Computed values

SnMgBaNa3 (P4/nmm) was studied in DFT (r2SCAN), where its mass density equals 2.57 g/cm3, its atomisation energy per atom equals 1.99 eV per atom and its density of states at the Fermi level equals 0.362 per eV per atom.
Within r²SCAN+rVV10, RePTe (Pmn21) is found to have a mass density of 10.26 g/cm3 and an atomisation energy per atom of 4.83 eV per atom.